formula; symmetry; functional; mean atomic volume [Å³/atom]
ScInS2; R3m; GGA-PBEsol; 22